Compound & Case & Theory & Remark & Site-averaged aa component of the V Born effective charge tensor [e] & Mean Born effective charge Z*$_{bb}$ of V [e] & Mean Born effective charge Z*$_{cc}$ of V [e] & Site-averaged aa component of the O Born effective charge tensor [e] & Mean Born effective charge Z*$_{bb}$ of O [e] & Mean Born effective charge Z*$_{cc}$ of O [e] \\
\hline
anatase TiO$_{2}$:Sc,V (1 Sc and 1 V at Ti sites, 8-formula-unit cell) & lowest arrangement found, stress-free, space group P-42m, the ideal anatase cell's axes a ≤ b & PBEsol on r2SCAN+rVV10 geometries & not checked against measurements & 6.59 & 6.59 & 6.17 & -3.22 & -3.22 & -2.83 \\
rutile-type TiO$_{2}$ with 1 La and 1 V substituted on the Ti sublattice per 8-formula-unit cell & lowest arrangement found, stress-free, space group P1, the ideal rutile cell's axes a ≤ b & PBEsol on r2SCAN+rVV10 geometries & not checked against measurements; the rutile cell is partly reconstructed & 4.90 & 4.65 & 5.30 & -2.53 & -2.51 & -2.98 \\